DFT results

We ran transition-state theory on HSE06-D3(BJ)//r2SCAN+rVV10 on the reaction MoOCl3* + H2 → MoHOCl2* + HCl on methylated a-SiO<sub>2</sub> (SiOCH model, 2.8 Si-CH<sub>3</sub>/nm², 1.4 OH/nm²) after the reaction O-H* + MoOCl<sub>4</sub> → O-MoOCl<sub>3</sub>* + HCl (1.45 nm² cell, gas at 10 Pa) (remark: not checked against measurements; one patch of a glass that a learned potential made; the reference surface relaxed to a lower form; the slab may have a lower form) and found that its log10 of the net rate per site in s⁻¹, ignoring competing reactions (150 °C) is -11.2, its log10 of the net rate per site in s⁻¹, ignoring competing reactions (250 °C) is -8.6, its log10 of the net rate per site in s⁻¹, ignoring competing reactions (350 °C) is -6.8 and its log10 of the net rate per site in s⁻¹, ignoring competing reactions (450 °C) is -5.5.
When the reaction N-H* + HfCl4 → N-HfCl3* + HCl at a full inhibitor layer of benzoic acid (bound by PhCOOH + NH2* → C7H5O2* + NH3; 4.3 per nm²), less one molecule per cell, on a-Si<sub>3</sub>N<sub>4</sub> with 4.3 NH<sub>2</sub>/nm² and 4.3 NH/nm² (1.16 nm² cell, gas at 10 Pa) is calculated with transition-state theory on ωB97M-V//r2SCAN+rVV10 (remark: not checked against measurements; its edge-sharing tetrahedra may be unusually reactive; one patch of a glass that a learned potential made; the slab has a lower form; with estimated vibrations), the log10 of the net rate per site in s⁻¹, ignoring competing reactions (150 °C) is -11.8, the log10 of the net rate per site in s⁻¹, ignoring competing reactions (250 °C) is -9.9 and the log10 of the net rate per site in s⁻¹, ignoring competing reactions (350 °C) is -8.6.